First-principles data

- Ca1 Pb2 Sn1 Te4 in No. 10: DFT-PBEsol calculated largest energy gap near the Fermi level 0.472 eV, calculated energy gap between occupied and unoccupied states 0.472 eV
- Al5 As6 In1 in No. 5, neutral native arsenic interstitial, 48-atom host supercell: TM (remark: doubtful) calculated largest energy gap near the Fermi level 0.624 eV